Calculated properties

Task: estimate the PBE+D3(BJ) result for a sheet of InGaSeTe (R3m) (3 layers) (remark: doubtful).
Answer: electron affinity χ 4.85 eV

Task: estimate the PBEsol result for a (10-10) slab of trigonal PtCrTe4 (#164) (t_film = 3.4 Å).
Answer: electron affinity χ 4.38 eV